Simulation summary

Formula & Space group & System & Functional & Remark & Result \\
\hline
In$_{8}$P$_{3}$Sb$_{5}$ & Cm & Cm ordering, 29% unlike pairs & DFT-r2SCAN & - & volume 31.4 Å³/atom \\
LiPd$_{2}$Sb & Fm$\bar{3}$m & - & PBEsol+DMFT & - & largest lasting moment of a d shell in the paramagnet 0.020 μB; largest instantaneous moment of a d shell 0.637 μB; mass enhancement of the quasiparticles 1.019 \\
FeRu$_{3}$Al$_{12}$ & Amm2 & (001) in-plane biaxial strain of -2.25% & DFT (LDA) & - & calculated band gap 0.00 eV \\
Cs$_{6}$TeSO$_{8}$F$_{2}$ & F$\bar{4}$3m & (111) in-plane biaxial strain of -3% & DFT-PBEsol & - & volume 23.3 Å³/atom \\
Au$_{2}$AgSn & P4/mmm & - & DFT-r2SCAN & - & bulk modulus 102 GPa \\
Co$_{3}$Pt$_{4}$Cu & P4/mmm & - & MACE-MPA-0 (machine-learned potential) & - & elastic constant C44 118.6 GPa; Poisson's ratio (Hill average) 0.308; longitudinal speed of sound in a polycrystal 4.749 km/s; transverse speed of sound in a polycrystal 2.501 km/s; elastic Debye temperature 348.7 K \\
Pb$_{2}$BiTaO$_{6}$ & Pmm2 & - & DFT-HSE06 & doubtful: it includes the strain energy of another functional's geometry & formation energy -1.69 eV/atom \\
La$_{3}$CuSnS$_{7}$ & P6$_{3}$ & - & SevenNet-0 (machine-learned potential) & - & formation energy -1.55 eV/atom \\